Computed values

At the r²SCAN+rVV10 level, a surface Ni atom (bonded to 6 Si, and to Ru of the adsorbate; 1.3 Å below the adsorbate-free surface's top heavy atom) beside intact adsorbed RuCp2 on bare NiSi(010), in the setting Pnma, whose b is the shortest axis (coverage 0.89 per nm²) (remark: the thin slab distorts; the surface is metastable, as it has a lower form; partly dissociated, with a bond stretched by over 18%) shows a shortest Ni-Si bond distance of 2.31 angstrom, a maximum Ni–Si bond length of 2.54 angstrom and a Ni–Ru(ads) bond length of 2.95 angstrom.